formula  theory  I-H distance (broken bond, in the product) [Å]  I-H Mayer bond order (broken bond, in the product)  Nb-I distance (new bond in the product) [Å]  Nb-I Mayer bond order (new bond in the product)  Nb-H distance (new bond in the product) [Å]  Nb-H Mayer bond order (new bond in the product)
gas-phase oxidative addition NbCp(CO)3 + HI → NbHCpI(CO)3  ωB97X-D3(BJ)  3.01  0.00  2.83  0.94  1.79  0.78